First-principles data

TM predicts that Ga incorporated on the Sn sublattice (site 4 of 6) in Pd6NiAu2Sn6 [P3m1, trigonal] (1 of 18 replaced) (remark: doubtful: it includes the strain energy of another functional's geometry) has a substitution energy of -0.21 eV.
r2SCAN gives Cu incorporated on the Pt sublattice (site 3 of 4) in Ti2Pt9Pd [P4/mmm, tetragonal] (1 of 18 replaced) a substitution energy of 0.42 eV.